Calculations on a missing nitrogen atom adjacent to manganese incorporated on the gallium sublattice in wurtzite gallium mononitride in P6$_3$mc, no. 186 (charge 0, spin 5/2, about Cs symmetry, nucleus: Ga with 4 N at 1.92 to 1.96 Å, 3.29 Å from the atom with the most spin, mean of 2 alike) with HSE06 hybrid DFT (remark: the isotropic part lacks core polarization) yield a gallium-69 contact hyperfine constant of 9.66 MHz and an anisotropic part (A∥ − a$_{iso}$)/2 of the ⁶⁹Ga hyperfine interaction of 0.65 MHz.